According to r2SCAN, YAgAl (space group Pnma) has a Re(ε) at 633 nm of -4.9 and an imaginary part of the dielectric function at 633 nm of 11. At the r2SCAN level, Co$_{3}$Ni (space group Pmmn) shows a Re(ε) at 633 nm of -9.7 and an imaginary part of the dielectric function at 633 nm of 39.